DFT results

Formula	Case	Functional	Remark	Result
amorphous hydrogenated silicon carbide (a-SiC:H) containing 42 at.% hydrogen (Si₄₀C₄₄H₆₀ model)	reaction Si-H + NH3 → Si-NH2 + H2 of one molecule with one Si-H bond, at one 1.5 Å bond picked for a low product, with the attacked Si bonded to 1 H and 3 C, and the leaving H to 1 Si, at the transition state	r²SCAN+rVV10	the glass is a bond-switching model; other bonds change too	net Bader charge of the silicon atom under attack 2.84 e; QTAIM charge of the leaving H atom -0.50 e; net Bader charge on the reacting molecule's N -1.50 e; Bader charge q(H) of the transferred atom 0.35 e
self-supporting (110)-cut sheet of tetragonal anatase (I41/amd) TiO₂ made up of 10 layers of cations	bare	r²SCAN+rVV10	not checked against measurements	mean bond length in cation plane 1 from each surface, averaged over both sides 1.812 Å; mean bond length in cation plane 2 from each surface, averaged over both sides 1.958 Å; mean bond length in cation plane 3 from each surface, averaged over both sides 1.930 Å; mean bond length in cation plane 4 from each surface, averaged over both sides 1.949 Å; mean bond length in cation plane 5 from each surface, averaged over both sides 1.942 Å